First-principles data

HSE06 gives the neutral Rb self-interstitial (Rb(i)) in IrMgRbCl6 (P312, no. 149) (simulation box of 27 atoms) a calculated widest band gap in the vicinity of the Fermi level of 2.889 eV, a calculated gap between the highest occupied and lowest unoccupied levels of 0.000 eV, a net spin magnetisation per cell of 1 μ_B and a highest spin magnetic moment among all atomic sites of 0.244 μ_B.